First-principles data

We ran HSE06+BSE on Sc4SiGeO10 (I-4m2) and found that its RI at 589 nm (incl. excitons) is 1.954.
We ran HSE06+BSE on BaCa2CdSi2O8 (No. 164) (in the unit cell of BaCa2MgSi2O8) and found that its RI at 589 nm (incl. excitons) is 1.903.
When MgSc2SiO6 (No. 187) is calculated with HSE06+BSE, the RI at 589 nm (incl. excitons) is 2.010.
When ordered Sc0.25Ga0.75N (No. 215) is calculated with HSE06+BSE, the RI at 589 nm (incl. excitons) is 2.489.
In the lab, unstrained Y2O3 (Ia-3) shows a refractive index of 1.92 (mean index). When A-type yttria (-1.2% uniaxial deformation along [1-100]) is calculated with HSE06+BSE, the RI at 589 nm (incl. excitons) is 2.163.
We ran HSE06+BSE on Mg6GeO8 (No. 225) (biaxial ε∥ = -0.8%, (001) plane) and found that its RI at 589 nm (incl. excitons) is 1.816.
In the lab, GeO2 (phase not stated) shows a refractive index of 1.708 (at 589 nm, 4-coordinate polymorph). We ran HSE06+BSE on alpha-PbO2-type GeO2 (Pbcn) and found that its RI at 589 nm (incl. excitons) is 2.001.
We ran HSE06+BSE on H4Hg2N2BrCl (No. 25) and found that its RI at 589 nm (incl. excitons) is 2.132.
We ran G0W0+BSE on La2ScAlO6 (No. 12) and found that its RI at 589 nm (incl. excitons) is 2.192.
Measurements on AgAlS2 (I-42d) find a refractive index of 2.3 (chalcopyrite). We ran HSE06+BSE on chalcopyrite silver aluminium sulfide and found that its RI at 589 nm (incl. excitons) is 2.506.
We ran HSE06+BSE on langasite-type La3Ga5SnO14 and found that its RI at 589 nm (incl. excitons) is 1.984.
When Sc2Ti2O7 (No. 227) is calculated with HSE06+BSE, the RI at 589 nm (incl. excitons) is 2.432.
When SrPbH2O2ClBr (P3m1) (+0.8% uniaxial strain along [11-20]) is calculated with HSE06+BSE, the RI at 589 nm (incl. excitons) is 2.128.
When Ca2SeF2 (No. 164) (in the unit cell of Ca2SF2) is calculated with HSE06+BSE, the RI at 589 nm (incl. excitons) is 2.087.
When YS2 (C2/m) is calculated with HSE06+BSE, the RI at 589 nm (incl. excitons) is 2.774.
We ran HSE06+BSE on K2NiF4-type Ca2GeO4 (I4/mmm) (+1.5% biaxial strain in the (001) plane) and found that its RI at 589 nm (incl. excitons) is 2.028.
We ran HSE06+BSE on CdPbF6 (No. 148) and found that its RI at 589 nm (incl. excitons) is 1.914.
We ran G0W0+BSE on ZrSn2O6 (No. 162) and found that its RI at 589 nm (incl. excitons) is 2.082.
In experiments on unstrained MgH2 (P42/mnm), the refractive index is 1.95 (at 589 nm, middle principal value). We ran HSE06+BSE on alpha-PbO2-type magnesium hydride (+0.8% uniaxial deformation along [010]) and found that its RI at 589 nm (incl. excitons) is 2.195.
We ran HSE06+BSE on Si4SO7 (No. 146) and found that its RI at 589 nm (incl. excitons) is 2.183.
We ran HSE06+BSE on ordered Mg0.5Cd0.5SnO3 (No. 146) and found that its RI at 589 nm (incl. excitons) is 2.061.
We ran HSE06+BSE on AlSiGe2C3N (Pm) and found that its RI at 589 nm (incl. excitons) is 2.665.
When GeSi3O8 (Cmmm) (on the lattice of SnSi3O8) is calculated with G0W0+BSE, the RI at 589 nm (incl. excitons) is 1.873.
When MgAlInSiO6 (R3) is calculated with HSE06+BSE, the RI at 589 nm (incl. excitons) is 1.868.